First-principles data

organosilicate glass (SiCOH) in porous form (methyl:Si = 2:3, cell formula Si27C18O45H54), one N2 molecule, one amorphous cell, at the diffusion path's bottleneck, nearest atom 2.56 Å from its center in the gas-free matrix, minimum penetrant–matrix distance N–H 2.81 Å by transition-state theory on r²SCAN+rVV10 (remark: not checked against measurements; the glass is a bond-switching model; may be far too high, as there is hardly a barrier; a lower path may be missing; the top is approximate, as no saddle converged; uncertain by an order of magnitude or more; a real film may be far more permeable) => base-10 logarithm of the gas permeability of that cell in mol/(m·s·Pa) at 25 °C in the dilute limit -12.1, base-10 logarithm of the gas permeability of that cell in mol/(m·s·Pa) at 200 °C in the dilute limit -12.5, base-10 logarithm of the gas permeability of that cell in mol/(m·s·Pa) at 400 °C in the dilute limit -12.6
borophosphosilicate glass (BPSG) with 3 B and 2 P atoms per 14 Si atoms (Si28B6P4O75 cell), one HF molecule, one amorphous cell, at the diffusion path's bottleneck, nearest atom 2.22 Å from its center in the gas-free matrix, minimum penetrant–matrix distance H–O 2.35 Å by transition-state theory on r²SCAN+rVV10 (remark: not checked against measurements; the glass is a bond-switching model; for the intact gas, which may also react with the glass; uncertain by an order of magnitude or more; a real film may be far more permeable) => base-10 logarithm of the gas permeability of that cell in mol/(m·s·Pa) at 200 °C in the dilute limit -12.4, base-10 logarithm of the gas permeability of that cell in mol/(m·s·Pa) at 400 °C in the dilute limit -12.7, base-10 logarithm of the gas permeability of that cell in mol/(m·s·Pa) at 900 °C in the dilute limit -12.9